First-principles data

HSE06 predicts that the (11$\bar{2}$0) facet of SnGe$_{4}$Se$_{4}$Te (space group R3m) (film thickness 6.0 Å) has a surface energy of 0.30 J/m².
HSE06 gives the (110) facet of ordered In$_{0.5}$Ga$_{0.5}$Sb (space group I$\bar{4}$2d) (film thickness 13.4 Å) a nearest-neighbor distance averaged over all atoms of 2.697 angstrom, a height difference between the highest and lowest nuclei in the film of 12.00 angstrom and a closest atom–atom distance of 2.631 angstrom.
HSE06+D3 predicts that a sheet of Hf$_{3}$SnSe$_{8}$ (space group P2/m) (1L nanosheet) has an electron affinity of 5.67 eV.
SOGGA gives a neutral boron vacancy defect in Ca$_{3}$BPO$_{3}$ (space group P6$_{3}$/mmc) (48-atom supercell, elemental reference states) (remark: doubtful: it includes the strain energy of another functional's geometry) an E$_{form}$ of 9.48 eV.
r²SCAN predicts that a manganese substitutional on iridium in IrCo$_{6}$ (space group P$\bar{6}$m2) (16.7% Mn-doped) has an electronic DOS in a window of about ±0.4 eV centered on the Fermi energy of 0.867 states/eV per atom, a spin polarization ratio near the Fermi energy of -54.94 %, a total magnetization of the cell of 68.71 μ_B and a largest atomic spin magnetic moment of 3.081 μ_B.
PBEsol gives a sulfur substitutional on oxygen (4-fold site) in Ni$_{3}$O$_{8}$ (space group R$\bar{3}$) (1 in every 24 substituted) (remark: not the ground state; doubtful) an energy of substitution of 0.12 eV.
SevenNet-0 (machine-learned potential) predicts that ScAgGa (space group Immm) has a formation energy of -0.42 eV per atom.
r²SCAN predicts that the (100) facet of TaW$_{4}$Mo$_{4}$ (space group I4/mmm) (film thickness 14.2 Å) has a surface energy of 3.91 J/m².
rev-vdW-DF2 gives an antimony substitutional on tin (11-fold site) in LaRhSn$_{5}$ (space group P4/mmm) (1 in every 20 substituted) (remark: doubtful: it includes the strain energy of another functional's geometry) an energy of substitution of 0.26 eV.
HSE06 predicts that a chromium substitutional on molybdenum in CeMo$_{6}$S$_{8}$ (space group R$\bar{3}$) (1 in every 12 substituted) (remark: doubtful: it includes the strain energy of another functional's geometry) has an energy of substitution of 1.34 eV.
HSE06 gives the (11$\bar{2}$0) facet of Rb$_{4}$BeP$_{2}$ (space group R$\bar{3}$m) (film thickness 14.4 Å) a valence band maximum below the vacuum level of 2.71 eV.
mBEEF predicts that titanium ditelluride (space group R$\bar{3}$m) has an electronic DOS in a window of about ±0.2 eV centered on the Fermi energy of 0.401 states/eV per atom and an average Fermi velocity of 4.186 10⁵ m/s.
r²SCAN predicts that the (001) facet of ScTi$_{2}$Sb (space group Cmcm) (film thickness 8.0 Å) has a nearest-neighbor distance averaged over all atoms of 2.822 angstrom, a height difference between the highest and lowest nuclei in the film of 6.467 angstrom and a closest atom–atom distance of 2.736 angstrom.
HSE06 gives In$_{2}$Al$_{4}$N$_{3}$P$_{3}$ (space group P3m1) a calculated HOMO-LUMO energy gap ΔE$_{HL}$ of 0.199 eV.
MACE-MPA-0 (machine-learned potential) gives RhCu$_{2}$Al$_{3}$ (space group P4/mmm) a bulk modulus B$_{0}$ of 144 GPa.
HSE06 predicts that Te substituting for S in rock-salt ScS (space group Fm-3m) (1 in 16) has an electronic DOS in a window of about ±0.4 eV centered on the Fermi energy of 0.442 states/eV per atom.
PBEsol gives W$_{6}$IrCo (space group Pm$\bar{3}$) a unit-cell parameter a of 4.923 angstrom.
HSEsol gives the (100) surface of ZrRh2 (space group Pnma) (11.1 Å film) an electronic DOS in a window of about ±0.2 eV centered on the Fermi energy of 0.541 states/eV per atom.
PET-OMAD-S (machine-learned potential) predicts that neutral carbon at an interstitial site in Ba$_{3}$Sc$_{2}$BiO$_{9}$ (space group P$\bar{3}$m1) (30-atom supercell, elemental reference states) has an E$_{form}$ of -2.01 eV.
HISS predicts that the (100) facet of ScCoFeGe$_{2}$ (space group I$\bar{4}$m2) (film thickness 7.7 Å) has a calculated band-gap energy of 0.00 eV.
TM gives neutral carbon at an interstitial site in polonium (space group R$\bar{3}$m) (32-atom simulation cell) an electronic DOS in a window of about ±0.4 eV centered on the Fermi energy of 0.611 states/eV per atom.
HSE12s gives the (11$\bar{2}$0) facet of Sc$_{3}$Zn$_{2}$Ga (space group P$\bar{3}$m1) (film thickness 9.3 Å) (remark: doubtful: it includes the strain energy of another functional's geometry) a surface energy of 1.43 J/m².
HSE06 predicts that LaCoSb2 (space group P4/nmm) has a magnetic moment of 0.49 μB per atom.
In the lab, undoped NiWO4 (wolframite, P2/c) shows a band gap of 2.97 eV. HSE06 predicts that a bismuth substitutional on nickel in wolframite nickel tungstate (1 in every 4 substituted) (remark: not the ground state) has a calculated maximum gap around the Fermi energy of 2.641 eV, a calculated HOMO-LUMO energy gap ΔE$_{HL}$ of 0.030 eV, a total magnetization of the cell of 5 μ_B and a largest atomic spin magnetic moment of 1.730 μ_B.